| Crystal | Symmetry | Case | Method | Result |
|---|---|---|---|---|
| TbFeAl2B3 | P63mc | - | PBE | lattice constant a 3.641 Å; lattice constant c 17.20 Å |
| tetragonal ordered In₀.₅Ga₀.₅P₀.₅As₀.₅ | P-4m2, no. 115 | - | PBE | lattice constant a 4.127 Å; lattice constant c 11.75 Å; density 4.822 g/cm³; mean distance to the nearest neighbour 2.502 Å; shortest distance from Ga to its first shell of neighbours 2.445 Å; longest distance from Ga to its first shell of neighbours 2.493 Å |
| tetragonal Sn₂PbBaO₆ | P4/mmm, no. 123 | under 10 GPa pressure | PBEsol | lattice constant a 4.031 Å; lattice constant c 8.053 Å; density 8.604 g/cm³; mean distance to the nearest neighbour 2.176 Å; shortest distance from Pb to its first shell of neighbours 2.832 Å; longest distance from Pb to its first shell of neighbours 2.850 Å |
| HfZrN2 | P-6m2 | +0.8% biaxial strain in the (0001) plane | LDA | lattice constant a 3.147 Å; lattice constant c 5.359 Å; density 10.76 g/cm³; mean distance to the nearest neighbour 2.252 Å; shortest distance from Zr to its first shell of neighbours 2.269 Å; longest distance from Zr to its first shell of neighbours 2.269 Å |